a Si vacancy near the interface of Al2O3 on 4H-SiC(0001), 3.3 Å into the 4H-SiC from interface 1, the Si face, (0001), of 4H-SiC against Al2O3, at a site bonded to 4 C | HSE06 hybrid DFT (remark: one site in one model; the defect moves or rebonds away from this site; this method missed its lab check) | +2/+1 CTL referenced to the 4H-SiC VBM: 1.39 eV | E_C − E(+2/+1) for 4H-SiC: 1.75 eV | thermodynamic charge-state transition energy (+2/+1) measured from the valence band top of amorphous Al₂O₃: 2.93 eV | depth of the (+2/+1) defect level below the conduction band edge of amorphous Al₂O₃: 2.50 eV | +1/-1 CTL referenced to the 4H-SiC VBM: 2.11 eV | E_C − E(+1/-1) for 4H-SiC: 1.03 eV
O vacancy near the interface of nitrided SiO2 on 4H-SiC(11-20), 5.3 Å deep in the a-SiO₂ layer measured from interface 1, bonded to 2 Si | HISS (remark: one site in one model; one charge is only metastable; the same calculation in HSE06 missed its lab check) | +2/0 CTL referenced to the 4H-SiC VBM: -0.12 eV | +1/0 CTL referenced to the 4H-SiC VBM: -0.55 eV